Calculated properties

| Crystal | Symmetry | Theory | Elastic Debye temperature [K] |
|---|---|---|---|
| Zr4TaAl | No. 38 | PET-MAD-S 1.6 (machine-learned potential) | 236.7 |